Formula; Case; Functional; Remark; Shortest axis of the pseudocubic unit cell [Å]; Intermediate pseudocubic lattice constant [Å]; Longest edge of the pseudocubic cell [Å]
Sr/W co-substituted HfO2 (monoclinic, P21/c) with cation fractions of 6.25% and 6.25%, respectively; relaxed lattice parameters and positions (zero stress), one Hf28Sr2W2O64 SQS, no configurational averaging; r²SCAN; not checked against measurements; 5.143; 5.204; 5.319
Nd-substituted m-phase HfO2 (P21/c) with a Nd cation fraction of 6.25% and a compensating O-vacancy fraction of 1.56%; coherent with the (001) plane of the polar phase at 0% biaxial strain, in its own most stable orientation, one SQS supercell (Hf30Nd2O63); r2SCAN+rVV10; not checked against measurements; 5.041; 5.258; 5.262
antipolar orthorhombic (Pbca) Hf0.5Zr0.5O2 with Al on 3.12% of the cation sites, Gd on 3.12% of the cation sites and compensating vacancies on 1.56% of the O sites; stress-free, one quasi-random Hf15Zr15AlGdO63 cell; r²SCAN; not checked against measurements; 5.034; 5.091; 5.244
antipolar orthorhombic (Pbca) Hf0.5Zr0.5O2 with Sc on 3.12% of the cation sites and H on 1.56% of the anion sites; stress-free, one quasi-random Zr16Hf15ScO63H cell; r2SCAN+rVV10; not checked against measurements; 5.011; 5.068; 5.236
non-polar orthorhombic (Pbcn) HfO2 with S on 1.56% of the anion sites; stress-free, Hf32O63S cell; GGA-PBEsol; not checked against measurements; 4.925; 5.210; 5.722
tin-doped Hf0.5Zr0.5O2, monoclinic P21/c polymorph, 6.25% cation-site doping; coherent with the (111) plane of the polar phase at +2% biaxial strain, in its own most stable orientation, one SQS supercell (Hf15Zr15Sn2O64); r²SCAN; not checked against measurements; 4.970; 5.141; 5.323
Zn:Hf0.5Zr0.5O2 in the antipolar Pbca phase, 3.12 cation% Zn, with compensating V_O on 1.56% of O sites; coherent with the (111) plane of the polar phase at +2% biaxial strain, in its own most stable orientation, one SQS supercell (Zr16Hf15ZnO63); r2SCAN+rVV10; not checked against measurements; 5.068; 5.111; 5.289
tetragonal (P42/nmc) HfO2 with Ca on 3.12% of the cation sites and W on 3.12% of the cation sites; stress-free, one quasi-random Hf30CaWO64 cell; LDA; not checked against measurements; 5.017; 5.022; 5.109
polar o-Hf0.5Zr0.5O2 with 6.25% of the cations replaced by Ba and 3.12% of the O sites left vacant as compensation; coherent with the (001) plane of the polar phase at -2% biaxial strain, in its own most stable orientation, one SQS supercell (Hf15Zr15Ba2O62); r²SCAN; not checked against measurements; 4.950; 5.206; 5.331
antipolar orthorhombic (Pbca) Hf0.5Zr0.5O2 with Si on 3.12% of the cation sites and uncompensated vacancies on 3.12% of the O sites; stress-free, one quasi-random Zr16Hf15SiO62 cell; GGA-PBEsol; "not checked against measurements; an electronic state is unsure"; 5.002; 5.028; 5.237
polar orthorhombic (Pca21) ZrO2 with Gd on 12.5% of the cation sites and compensating vacancies on 3.12% of the O sites; clamped to the polar phase's (001) plane at -2% biaxial strain, in its own lowest orientation, one quasi-random Zr28Gd4O62 cell; GGA-PBEsol; not checked against measurements; 4.997; 5.173; 5.318
cation-anion co-doped ZrO2 (Nb on 6.25% of metal sites, N on 3.12% of anion sites) in the antipolar orthorhombic Pbca phase; relaxed lattice parameters and positions (zero stress), one Zr30Nb2O62N2 SQS, no configurational averaging; r2SCAN+rVV10; not checked against measurements; 5.023; 5.078; 5.255
magnesium-doped tetragonal Hf0.5Zr0.5O2 (space group P42/nmc) with Mg on 6.25% of its cation sites and compensating vacancies on 3.12% of its O sites; coherent with the (111) plane of the polar phase at -2% biaxial strain, in its own most stable orientation, one SQS supercell (Hf15Zr15Mg2O62); r²SCAN; "not checked against measurements; the tetragonal cell is distorted, and is tetragonal only on average"; 5.079; 5.102; 5.183
polar o-Hf0.5Zr0.5O2 with 3.12% of the cations replaced by Ba and 1.56% of the O sites left vacant as compensation; coherent with the (001) plane of the polar phase at +3% biaxial strain, in its own most stable orientation, one SQS supercell (Zr16Hf15BaO63); LDA; not checked against measurements; 4.904; 5.149; 5.374
antipolar orthorhombic (Pbca) HfO2 with Y on 6.25% of the cation sites and compensating vacancies on 1.56% of the O sites; clamped to the polar phase's (111) plane at 0% biaxial strain, in its own lowest orientation, one quasi-random Hf30Y2O63 cell; r2SCAN+rVV10; not checked against measurements; 5.039; 5.070; 5.227
(Ba, Mo)-codoped t-HfO2 (P42/nmc) with dopants on 3.12% and 3.12% of cation sites, respectively; relaxed lattice parameters and positions (zero stress), one Hf30BaMoO64 SQS, no configurational averaging; LDA; not checked against measurements; 5.033; 5.047; 5.143